| Crystal | Space group | Theory | Result |
|---|---|---|---|
| Tl3Nd2TbTe6 | C2/m, No. 12 | r2SCAN+rVV10 | mean energy of the filled tellurium 5s states measured from the valence band edge -11.12 eV; Te 5p orbital occupancy per atom 4.5; mean energy of the filled tellurium 5p states measured from the valence band edge -2.60 eV |
| RbAgNpSe3 | Cmcm, No. 63 | r2SCAN+rVV10 | mean energy of the filled neptunium 5f states measured from the valence band edge -0.81 eV; Se 4p orbital occupancy per atom 4.6; mean energy of the filled selenium 4p states measured from the valence band edge -2.01 eV |
| KCoNp2S4 | Cmcm, No. 63 | r2SCAN | mean energy of the filled neptunium 5f states measured from the valence band edge -0.55 eV; S 3p orbital occupancy per atom 4.7; mean energy of the filled sulfur 3p states measured from the valence band edge -3.73 eV |
| CsCuScCl5 | C2/c, No. 15 | r2SCAN+rVV10 | mean energy of the filled chlorine 3p states measured from the valence band edge -3.69 eV |
| CsAg2PS4 | I222, No. 23 | r2SCAN+rVV10 | mean energy of the filled sulfur 3p states measured from the valence band edge -3.27 eV |
| CeSeCl | P21/c | r2SCAN+rVV10 | mean energy of the filled chlorine 3p states measured from the valence band edge -4.49 eV |
| Bi2MgMnS4Br2 | C2/m, No. 12 | r2SCAN | mean energy of the filled sulfur 3p states measured from the valence band edge -2.88 eV; Br 4p orbital occupancy per atom 5.7; mean energy of the filled bromine 4p states measured from the valence band edge -2.80 eV |
| Ba2GeSe4 | P21/m, No. 11 | r2SCAN+rVV10 | mean energy of the filled selenium 4p states measured from the valence band edge -1.80 eV |
| C24H20AlCl4P | I-4, No. 82 | r2SCAN+rVV10 | mean energy of the filled chlorine 3p states measured from the valence band edge -1.30 eV |
| CsAcHgS3 | P21/m | r2SCAN+rVV10 | mean energy of the filled actinium 5f states measured from the valence band edge -1.95 eV; S 3p orbital occupancy per atom 4.9; mean energy of the filled sulfur 3p states measured from the valence band edge -1.12 eV |
| Mn3GeBr8 | R-3m | r2SCAN+U+rVV10 | mean energy of the filled bromine 4p states measured from the valence band edge -2.60 eV |
| KCeCdCl6 | P-31c, No. 163 | r2SCAN+U | mean energy of the filled cadmium 4d states measured from the valence band edge -8.13 eV; Cl 3p orbital occupancy per atom 5.6; mean energy of the filled chlorine 3p states measured from the valence band edge -2.90 eV |